First-principles data

formula, space group, functional, shortest interatomic distance [Å]
In3SnBi, "C2/m, #12", PBEsol, 3.173
SrGeN2, "P21/c, #14", HSE06, 1.825
ScVO4, P2/c, r²SCAN, 1.706
Sc2Ga3AlN6, "C2/m, #12", HSE06, 2.034
CuGe2As3, Cc, r²SCAN, 2.339